Calculations on Sc2ZrCo9 [R-3m, #166] with r2SCAN meta-GGA yield a magnetization M of 1.00 μ_B/atom.
With HSE06 hybrid DFT, we obtain for Ca3In4O9 [Cmm2, #35] a magnetization M of 0.00 μ_B/atom.
Calculations on Ba7Al4Ge9 [Fmm2, #42] with r2SCAN meta-GGA yield a magnetization M of 0.00 μ_B/atom.
With r2SCAN+rVV10, we obtain for DyAlCO [R-3m, #166] (remark: 4f moments left out) a magnetization M of 0.00 μ_B/atom.
Calculations on MgV2O5 [Cmcm, #63] with r2SCAN+rVV10 yield a magnetization M of 0.00 μ_B/atom.
Calculations on SrMnO2Br [Cmcm, #63] with r2SCAN+U yield a magnetization M of 0.00 μ_B/atom.
With r2SCAN meta-GGA, we obtain for CsTbSe4 [P4/nbm, #125] (remark: 4f moments left out) a magnetization M of 0.00 μ_B/atom.
With r2SCAN meta-GGA, we obtain for Fe3AlSi2 [P6/mmm, #191] a magnetization M of 0.00 μ_B/atom.
With r2SCANh, we obtain for Ba2WO5 [Pnma, #62] a magnetization M of 0.00 μ_B/atom.
With HSE06 hybrid DFT, we obtain for CaGa2P2 [P63/mmc, #194] a magnetization M of 0.00 μ_B/atom.
With r2SCAN meta-GGA, we obtain for natisite-type lithium titanosilicate a magnetization M of 0.00 μ_B/atom.
Calculations on rubidium hexaboride [Pm-3m, #221] with r2SCAN meta-GGA yield a magnetization M of 0.00 μ_B/atom.
With r2SCAN+rVV10, we obtain for BiIn3S6 [Pnma] a magnetization M of 0.00 μ_B/atom.
With r2SCAN+rVV10, we obtain for ordered InSe0.25S0.75 [Pmn21, #31] a magnetization M of 0.00 μ_B/atom.
With r2SCANh, we obtain for NaCaBe2(BO3)2F [Cc, #9] a magnetization M of 0.00 μ_B/atom.
With HSE06 hybrid DFT, we obtain for tetragonal SiS2 [I-42d] a magnetization M of 0.00 μ_B/atom.
With r2SCAN+rVV10, we obtain for Zr3AlO [Pm-3m, #221] (remark: the magnetic order is undecided) a magnetization M of 0.15 μ_B/atom.
Calculations on Tl2SnP2S6 [P-3m1] with r2SCAN+rVV10 yield a magnetization M of 0.00 μ_B/atom.
With r2SCAN+rVV10, we obtain for PbCu2O2 [C2/c, #15] a magnetization M of 0.00 μ_B/atom.
Calculations on HgBeSe2 [I-42d, #122] with r2SCAN meta-GGA yield a magnetization M of 0.00 μ_B/atom.
With r2SCAN+rVV10, we obtain for aluminium monosulfide [P63/mmc, #194] a magnetization M of 0.00 μ_B/atom.
Calculations on HgSnAs2 [I-42d] with r2SCAN meta-GGA yield a magnetization M of 0.00 μ_B/atom.
With rev-vdW-DF2, we obtain for Ga5As3Te3 [Pmm2, #25] a magnetization M of 0.00 μ_B/atom.
Calculations on MgInGaTe4 [I-4, #82] with r2SCAN+rVV10 yield a magnetization M of 0.00 μ_B/atom.